## dissociative attachment of a free electron to LaO(OH) (gas phase, products La(OH)⁻ and O)
PBE0-D3(BJ)//ωB97X-D3(BJ) results
remark: not checked against measurements
thermochemical threshold at 0 K: 6.58 eV

## gas-phase dissociative ionization e⁻ + ZnMe(OSiH3) → Zn(OSiH3)⁺ + CH3 + 2 e⁻
r2SCAN-D4//ωB97X-D3(BJ) results
remark: not checked against measurements
thermochemical threshold at 0 K: 11.96 eV

## gas-phase dissociative ionization e⁻ + SiEtF → SiEt + F⁺ + 2 e⁻
ωB97M-V//ωB97X-D3(BJ) results
remark: not checked against measurements
thermochemical threshold at 0 K: 23.80 eV

## gas-phase dissociative electron attachment e⁻ + SiMe3(NiPr2) → SiMe3 + NiPr2⁻
ωB97M-V//ωB97X-D3(BJ) results
remark: not checked against measurements
thermochemical threshold at 0 K: 3.30 eV

## gas-phase dissociative ionization e⁻ + Bi(OtBu)3 → Bi(OtBu)2 + OtBu⁺ (rearranged) + 2 e⁻
r2SCAN-D4//ωB97X-D3(BJ) results
remark: not checked against measurements
thermochemical threshold at 0 K: 8.63 eV

## formation of the TeCl<sub>2</sub>⁺/Cl⁻ ion pair in electron collisions with free TeCl<sub>3</sub> molecules
PBE0-D3(BJ)//ωB97X-D3(BJ) results
remark: not checked against measurements
thermochemical threshold at 0 K: 6.96 eV

## gas-phase dissociative ionization e⁻ + NHMe → CH3⁺ + NH + 2 e⁻, parent molecule: methylaminyl radical
PBE0-D3(BJ)//ωB97X-D3(BJ) results
remark: not checked against measurements
thermochemical threshold at 0 K: 13.35 eV

## formation of the ZnI⁺/Cl⁻ ion pair in electron collisions with free ZnClI molecules
B2GP-PLYP-D3(BJ)//ωB97X-D3(BJ) results
remark: not checked against measurements
thermochemical threshold at 0 K: 9.01 eV